Compound	Space group	Method	Result
Rh3PtP2	P-4m2	r2SCAN meta-GGA	electron-phonon resistivity at 300 K 4.9 micro-ohm cm
NaLiAg2Te2	Pmn21	r2SCAN+rVV10	formation energy -0.60 eV atom⁻¹
BaCa5I6F6	Pmm2	vdW-DF3-opt2	formation energy -2.91 eV atom⁻¹
K2CuNbSe4	Fddd	r2SCAN+rVV10	formation energy -1.09 eV atom⁻¹